First-principles data

PET-OMat-S (machine-learned potential) predicts that Hf2Ag3CuP4 (space group Cm) (remark: doubtful: the cell and its end members may not have kept one structure) has a Cu2HfP2–Ag2HfP2 mixing energy (P-3m1 endmembers as reference) of 9.002 meV per atom.